Calculated properties

When YIrGe in Pnma is calculated with r2SCAN, the formation energy is -1.0 eV per atom.
We ran r2SCAN on HfTi₂TaNbC₄N in Cm and found that its formation energy is -1.1 eV per atom.
We ran HSE06+D3 on AgRe₈Te₈Se₈Cl₃₁ in P1 and found that its formation energy is -0.6 eV per atom.
We ran PBEsol on Th2HfSnC2 in P63/mmc and found that its formation energy is -0.6 eV per atom.
We ran r2SCAN+rVV10 on Cs₂Cd₃S₄ in Ibam and found that its formation energy is -1.1 eV per atom.
We ran r2SCAN on Li2MgNi3O8 in P4332 and found that its formation energy is -1.6 eV per atom.
We ran r2SCAN+rVV10 on perfluoroethylene in P2₁/c and found that its formation energy is -1.3 eV per atom.
When InGa₁₄SnO₂₄ in P1 is calculated with r2SCANh, the formation energy is -2.0 eV per atom.
When Bi2O3 in C2/m (no spin) is calculated with r2SCAN, the formation energy is -1.3 eV per atom. In experiments on Bi2O3 (monoclinic, P21/c), the formation enthalpy is -574 kJ/mol (298 K).
When IrPdSi in F4̄3m is calculated with r2SCAN, the formation energy is -0.6 eV per atom.
When TlCrGeSeS₃ in P1̄ is calculated with r2SCAN, the formation energy is -0.6 eV per atom.
We ran r2SCANh on CdGa₁₅As₁₅Po in Cm and found that its formation energy is -0.4 eV per atom.